Formula	Space group	Case	Functional	Remark	Result
amorphous SiO2	-	reaction Si-O + HF → Si-F + H-O of one molecule with one Si-O bond, at one 1.63 Å bond picked as typical, with the attacked Si bonded to 4 O, and the leaving O to 2 Si at an angle of 128° to the bond	r2SCAN+rVV10	barely checked against measurements; a learned potential made the glass; probably about 0.2 eV too low, to judge by coupled cluster on molecules	transition-state energy relative to the gas-phase molecule and pristine glass 0.80 eV; activation barrier ΔE‡ referenced to the molecule's most stable precursor state at the bond 1.25 eV
Ir	Fm-3m	free-standing 0.97 nm diameter [110] nanowire, 14 atoms per repeat	r²SCAN	this method missed its lab check on elements' work functions; magnetic here, unlike the bulk, perhaps spuriously	WF 5.25 eV
AlCl3(ads) → AlCl2(ads) + Cl(ads) on the Rh(111) surface	-	-	RPBE//rev-vdW-DF2	this method puts whole depositions too far uphill	reaction energy E_rxn, non-interacting separate adsorbates -0.14 eV
P42/nmc-phase Hf0.5Zr0.5O2 (tetragonal)	-	0% biaxial strain relative to the polar phase's (001) plane, lowest-energy orientation for this phase, one Hf16Zr16O64 SQS cell	r2SCAN+rVV10	-	ECN(Hf) 6.4; mean bond length around Hf 2.134 angstrom; ECN(Zr) 6.5; mean bond length around Zr 2.147 angstrom; ECN(O) 3.2; mean bond length around O 2.140 angstrom